orthorhombic Ba2ZnBi2 (Ibam, no. 72), +1.5% biaxial strain in the (010) plane
functional: HSE06@PBE
theoretical energy band gap: 0.46 eV

rhombohedral Ga2Al3PSb4 (R3m, no. 160), -1% biaxial strain in the (0001) plane
functional: DFT-PBEsol
mean atomic volume: 26.7 Å^3/atom